{"formula": "PhSH adsorbed on W(110), with half a layer of O in threefold hollows (2×1)", "case": "molecularly adsorbed at 0.88 per nm²", "xc": "vdW-DF2", "remark": "not checked against measurements", "electronic adsorption energy ΔE_ads, exothermic negative [eV]": -0.86}